DFT results

1. Cs2KRbAs6 [Fmm2]: DFT (PBEsol) (remark: doubtful: the gap is so narrow that the bands may be inverted) CBM effective mass 0.50 m0
2. Cd2HgZn2Se5 [R3m]: HISS CBM effective mass 0.11 m0
3. V4O2HF7 [P1]: HISS CBM effective mass 4.13 m0
4. BeAg2SiTe2Se2 [C2]: LAK CBM effective mass 0.18 m0